Calculated properties

low-density amorphous InGaZnO4 (5.53 g/cm³), O atom (of a hydroxyl; neighbours Ga at 1.87 Å (which has 4 O), In at 2.24 Å (6 O); H at 1.019 Å; 1.02 Å from the defect) at interstitial H (charge -1; as a hydroxyl; nearest metals Ga at 2.2 Å, Zn at 2.4 Å, In at 2.7 Å, Ga at 2.8 Å and Zn at 2.9 Å) / HSE06 ΔSCF on r2SCAN geometries (remark: a learned potential made the glass; metals trap two of the electrons, and in HSE06 such forms are almost never as stable as charge +1; includes a lasting rearrangement of the glass; without the cell's charged background, about 0.2 eV higher per unit of positive charge) / core-level O 1s binding-energy shift (relative to its element's mean in the defect-free film): 1.05 eV
thermal atomic layer deposition of Al3Ta from TaI5 followed by Al(CH3)3 on the Al-terminated Al3Ta(110) surface, doses: 10 Pa for 2 s then 100 Pa for 10 s, with 5 s purges / a mean-field microkinetic model on RPBE//rev-vdW-DF2 (worse than guessing on published processes) (remark: this model missed its lab check; growth from the precursor alone may be false; saturation is unsure, as dense layers rebuild the surface; no growth of Al3Ta; that may be false, as this functional puts deposition too far uphill) / net Al growth per cycle (100 °C): 0.00 atoms/nm² / net Ta growth per cycle (100 °C): 0.00 atoms/nm² / net Al growth per cycle (200 °C): 0.00 atoms/nm² / net Ta growth per cycle (200 °C): 0.12 atoms/nm²
aminated monoclinic HfO2(001) surface with 3.8 NH2 and 3.8 OH groups per nm² (all in bridging sites), reaction BuSH → SBu* + H* (by S-H scission; BuSH = butanethiol), 1.06 nm² cell, gas at 10 Pa / transition-state theory on HSE06-D3(BJ)//r2SCAN+rVV10 (remark: r2SCAN+rVV10 missed its lab check on sticking probabilities; the product can fall back, so it assumes a further step that takes 1 s; the slab has a lower form; with estimated vibrations) / log10 of the net rate per site in s⁻¹, ignoring competing reactions (150 °C): -2.9 / log10 of the net rate per site in s⁻¹, ignoring competing reactions (250 °C): -5.0 / log10 of the net rate per site in s⁻¹, ignoring competing reactions (350 °C): -6.5 / log10 of the net rate per site in s⁻¹, ignoring competing reactions (450 °C): -7.6
Rh(PF3)_ads → Rh_ads + PF3_ads step on the Al/Rh-terminated RhAl(110) surface / rev-vdW-DF2 / Rh-P distance in the transition state (breaking bond): 3.48 Å / magnitude of the transition state's imaginary frequency (rigid slab): 56 cm-1 / net Bader charge on the adsorbate in the transition state: -0.71 e / zero-point correction to the forward barrier: -0.01 eV
amorphous Ga2O3 (a-Ga2O3), O atom (bonded to 3 Ga; 2.62 Å from the defect) at an O vacancy holding one H (charge +1; as H on metal; the missing O was bonded to 3 Ga; nearest metals Ga at 1.8 Å, Ga at 1.8 Å, Ga at 2.6 Å, Ga at 3.1 Å and Ga at 3.4 Å) / HSE06 on r2SCAN geometries (remark: such values missed their lab check; a learned potential made the glass) / quadrupole coupling C_Q of ¹⁷O: 6.77 MHz
cubic Rh [Fm-3m, #225], Mo diffusion via vacancies, on Rh's site, paired with a vacancy of Rh / optB86b-vdW on r2SCAN geometries (remark: the same calculation in r2SCAN missed its lab check on differences between solutes; a lower, disordered structure isn't counted) / activation energy of diffusion with equilibrium vacancies: 4.09 eV / activation energy of diffusion at a fixed vacancy concentration: 2.05 eV
(2,4-dimethylpentadienyl)(ethylcyclopentadienyl)ruthenium adsorbed on bare RuAl(110), coverage 1.00 per nm², intact / r2SCAN+rVV10 (remark: partly dissociated, with a bond stretched by over 18%) / net Bader charge on the adsorbate: -1.45 e / work function change on adsorption: -1.41 eV
amorphous In2O3, O atom (bonded to 4 In; 2.92 Å from the defect) at an O vacancy holding one H (charge +1; as H on metal; the missing O was bonded to 3 In; nearest metals In at 2.1 Å, In at 2.3 Å, In at 3.1 Å, In at 3.7 Å and In at 3.9 Å) / r²SCAN (remark: such values missed their lab check; a learned potential made the glass; includes a lasting rearrangement of the glass) / quadrupole coupling C_Q of ¹⁷O: -3.19 MHz / field-gradient asymmetry η: 0.44
missing In atom with 3 H atoms added, near the boundary of amorphous Al2O3 on amorphous In3GaZn2O8, 2.3 Å into the amorphous In3GaZn2O8 from interface 1 / HSE (remark: one site in one model; the defect moves or rebonds away from this site; not checked against measurements) / binding energy (positive if bound) relative to 3 free H atoms (charge +1 before and after): 12.46 eV / binding energy (positive if bound) relative to 3 free H atoms (Fermi level at mid-gap of amorphous In3GaZn2O8): 13.27 eV
surface reaction Al(CH2CHCH2)Cl_ads → AlCl_ads + CH2CHCH2_ads at the Al/Ni-terminated (110) surface of NiAl / optB88-vdW//rev-vdW-DF2 (remark: this method puts whole depositions too far uphill) / reaction energy (each species adsorbed separately): 0.32 eV
a-InZnO (In:Zn = 2:1), O atom (bonded to 3 In and 1 Zn; 3.30 Å from the defect) at interstitial H (charge -1; as a hydroxyl; nearest metals In at 2.5 Å, Zn at 2.6 Å, In at 2.7 Å, In at 2.9 Å and In at 2.9 Å) / r²SCAN (remark: not checked against measurements; a learned potential made the glass; it may ionize in a larger cell; metals trap two of the electrons, and in HSE06 such forms are almost never as stable as charge +1; includes a lasting rearrangement of the glass; without the cell's charged background, about 0.2 eV higher per unit of positive charge; with the core hole its sign may differ) / initial-state O 1s binding-energy shift (relative to its element's mean in the defect-free film): 0.26 eV / initial-state O 1s binding-energy shift (relative to the same atom without the defect): 0.01 eV
amorphous In-Ga oxide (In:Ga = 1:2), O atom (bonded to 2 In and 1 Ga; to 2 In and 2 Ga without the defect; 3.64 Å from the defect) at an O vacancy (charge 0; the missing O was bonded to 2 In and 1 Ga; nearest metals Ga at 1.6 Å, In at 1.9 Å, In at 2.4 Å, Ga at 3.0 Å and Ga at 3.4 Å) / LAK on r2SCAN geometries (remark: such values missed their lab check; a learned potential made the glass) / quadrupole coupling C_Q of ¹⁷O: 4.91 MHz